According to DFT (r2SCAN), La₂Ir₂Ga₃ in C2/m has a real relative permittivity (n² − k²) at 633 nm of -0.18 and an imaginary part of the dielectric constant at a wavelength of 633 nm of 17.